First-principles data

According to derived from displacements and Berry phases for the dielectric response (r2SCAN), CaFe2O4-type BaGd2O4 has an average frequency of the IR-active modes of 191 cm^-1.
According to Boltzmann equation in r2SCAN+rVV10, ZnGa2SnP4 [I-42m, tetragonal] has a relative coherence contribution to the lattice thermal conductivity at 300 K (BTE, r2SCAN) of 0.15 %, a lattice thermal conductivity anisotropy ratio κ_max/κ_min at 300 K (BTE, r2SCAN) of 1.05, a lattice thermal conductivity along the least conductive direction at 300 K (BTE, r2SCAN) of 50.66 W/mK, an average phonon linewidth-to-frequency ratio at 300 K from the Boltzmann transport equation with r2SCAN of 0.36 % and an average κ_lat (r2SCAN+vdW, 300 K) of 52.4 W/mK.
At the r2SCAN level, AgBS2 [Ima2, orthorhombic] shows an EPC constant λ at a p-type doping level of 0.1 holes/atom (r2SCAN) of 0.34, an Allen–Dynes log-average phonon frequency (0.1 holes/atom, r2SCAN) of 13.9 meV, an anisotropic T_c at a doping of 0.1 holes per atom (r2SCAN) of 0.2 K and a superconducting T_c at 0.1 holes/atom (r2SCAN) of 0.2 K.
According to r2SCAN, ZrSn2O6 [P42/mnm, tetragonal] has a density of 6.33 g/cm³, a ΔE vs. competing phases of 47 meV per atom and an E_coh of 5.70 eV/atom.
According to r2SCAN, Rb3K3BaHfNb6O21 [P1, triclinic] has a calculated smallest direct gap of 2.88 eV.
At the r2SCAN+rVV10 level, CaCo2O4 (100) [P21/m, monoclinic] (spin-restricted) shows a surface formation energy of 1.98 J/m2.
According to Boltzmann equation in r2SCAN+rVV10, with Tl's mass set to 114.8, KTlCdSe3 [Cc] (temperature: 300, mass of: Tl, mass: 114.8) has a Tr(κ_ph)/3 at T = 300 K from the phonon Boltzmann equation at the r2SCAN level, with one atomic species assigned a different mass of 0.54 W/mK, a maximum directional κ_L at 300 K from the r2SCAN phonon Boltzmann transport equation with one element's mass modified of 0.65 W/mK, a lattice thermal conductivity along the least conductive direction at 300 K (BTE, r2SCAN, one element's atomic mass modified) of 0.31 W/mK, a lattice thermal conductivity anisotropy κ_max/κ_min at 300 K with one element's mass changed (BTE, r2SCAN) of 2.07, a direction-averaged κ_L at 300 K without isotope scattering (r2SCAN phonon BTE, modified atomic mass for one element) of 0.54 W/mK and a r²SCAN BTE mode-averaged phonon linewidth normalized by frequency at 300 K with mass substitution on one element of 3.72 %.
At the r2SCAN level, Li2MoSiN4 [I-4] shows a density of 3.56 g/cm³, a ΔE vs. competing phases of 70 meV per atom and an E_coh of 4.96 eV/atom.
At the r2SCAN level, CsTa3O8 [R-3c, rhombohedral] (temperature: 300) shows a c-axis κ_lat at 300 K from first-principles Boltzmann transport (r²SCAN) of 3.46 W/mK.
At the strained cells' levels (r2SCAN, without spin-orbit coupling) level, Ru2HfSi [Fm-3m, cubic] (temperature: 900, bands: hse06, carriers: electrons, doping: 19) shows a conduction-band deformation potential of 3.1 eV.
At the r2SCAN+rVV10 level, nitrogen(III) fluoride [R3c, rhombohedral] shows a formation energy per atom of -0.56 eV/atom.
According to HSE06, Mn5TiO12 [Cmmm, orthorhombic] has a largest local moment of 2.55 μ_B, a saturation magnetization of 0.00 T and an energetic preference for ferromagnetism over the lowest-lying alternative ordering of -24 meV per magnetic atom.
According to r2SCAN, GeO2 [Pa-3] has a formation energy per atom of -1.58 eV/atom. Measurements on GeO2 (phase not stated) find a formation enthalpy of -580 kJ/mol (298 K).
According to r2SCAN, Ba2YAlO5 [P21/m, monoclinic] has a formation energy per atom of -3.36 eV/atom.
At the r2SCAN level, Ge4Mo3N9 [R3m, rhombohedral] shows a width of the photon-energy interval showing hyperbolic behaviour of 0.16 eV, a C* value in CIELAB colour space of 3, a CIE L* of 61, a redness (a*) of -3, a b* color value (+ yellow, − blue) of -1 and a minimum plasma energy over polarizations of 0.00 eV.
According to r2SCAN, Ti4P3S [P-3m1, trigonal] has a rigidity modulus of 100 GPa.
At the r2SCAN level, Li2PtGe [F-43m, cubic] shows a calculated energy band gap of 0.00 eV.
At the r2SCAN+rVV10 level, VIrGe [F-43m, cubic] shows a calculated energy band gap of 0.54 eV.
According to r2SCAN, AlB2-type vanadium diboride [P6/mmm, hexagonal] has a bulk modulus B_0 of 296 GPa. Experimentally, VB2 (P6/mmm) has a bulk modulus of 322 GPa.
At the harmonic phonons (r2SCAN+U, with PBEsol+U's Born charges) level, Lu2Mo2O7 [I41/a, tetragonal] (element: Lu) shows a minimum Γ-point optical phonon frequency using r2SCAN with a Hubbard U correction (imaginary modes negative) of 28 cm^-1, a highest Γ-point phonon frequency without LO-TO splitting (r2SCAN+U) of 760 cm^-1, a minimum phonon frequency over cell-doubling q-points calculated with r2SCAN+U (negative values indicate imaginary modes) of 29 cm^-1, a largest imaginary phonon frequency (r2SCAN+U, reported as negative, 0 if none) of 0 cm^-1, a phonon ω_max (r2SCAN+U) of 772 cm^-1 and an average phonon frequency (r2SCAN+U) of 335 cm^-1.
According to HSE06, LaYScAlO6 [P21, monoclinic] has a magnetization M of 0.00 μ_B/atom.
At the r2SCAN+rVV10 level, Cu11CoIn4S16 [P-4m2, tetragonal] (wavelength: 555, thickness: 200) shows a minimum plasma energy over polarizations of 2.71 eV, a median-to-maximum ratio of the plasma frequencies along the three principal axes of 0.96, a R(555 nm) of 8 %, a plasmonic FOM (−Re ε/Im ε) at 555 nm of 0.00, a CIE L* of 37 and a redness (a*) of 4.
At the r2SCAN0 level, Rb3ReO5 [P-421m, tetragonal] shows a high-frequency relative permittivity of 2.73, a min. optical phonon freq. (Γ point) of 22 cm^-1 and a highest phonon frequency at Γ with the non-analytical term correction of 945 cm^-1.
At the r2SCAN0, of the electrons alone, at long wavelengths level, Mg2Hf3O8 [P4332, cubic] shows a refractive index of 1.807 and an optical anisotropy Δn of 0.000.
At the r2SCAN level, MgZr2N3 [Cmmm, orthorhombic] shows a transparency bandwidth above the lowest plasmon energy of 0.64 eV, a width of the photon-energy interval showing hyperbolic behaviour of 0.23 eV, a C* value in CIELAB colour space of 27, a CIE L* of 46, a redness (a*) of 27 and a b* color value (+ yellow, − blue) of 1.
According to Boltzmann equation in PET-MAD, on a structure that the potential relaxed and DFT didn't, Mg3Co4Pt3Au13Rh3O26 [R3, rhombohedral] (temperature: 300, grain: 50) has an average lattice thermal conductivity at 300 K from the Boltzmann transport equation with a machine-learned potential of 14.36 W/mK, a highest principal lattice thermal conductivity at 300 K from the Peierls–Boltzmann equation with a machine-learned force field of 19.39 W/mK, a smallest principal value of the MLIP-based BTE lattice thermal conductivity tensor at 300 K of 11.85 W/mK, a MLIP-based Boltzmann-transport lattice thermal conductivity anisotropy (highest/lowest direction) at 300 K of 1.64, a directionally averaged lattice thermal conductivity κ_L of the isotopically pure crystal at 300 K from the phonon BTE with an ML potential of 14.41 W/mK and a mean relative phonon linewidth at 300 K (BTE, machine-learning potential) of 0.59 %.
According to PBEsol, BaHgS2 [C2/m] has a magnetization M of 0.00 μ_B/atom.
According to r2SCAN+rVV10, SbNOF8 [P1, triclinic] (spin-restricted) has an atomic volume of 13.5 Å^3/atom.
According to HSE06, Sc2(CHN2)(CH2O2N)(OH)2F2 [P1, triclinic] has a magnetization M of 0.00 μ_B/atom.
According to r2SCAN, ordered Cd0.125Zn0.875Se [F-43m, cubic] has a density of 5.32 g/cm³, a ΔE vs. competing phases of 12 meV per atom and an E_coh of 2.80 eV/atom.
According to r2SCAN+rVV10, Cs2TeSeS [Cc] has a rigidity modulus of 10 GPa and a modulus of elasticity in tension of 24 GPa.
According to r2SCAN with the gap of HSE06, with independent particles, InRhO3 perovskite (gap: HSE06, wavelength: 193, period: 100, width: 30, height: 150) has a refractive index n of the film at 193 nm of 2.32 and a film extinction coefficient at 193 nm of 1.58.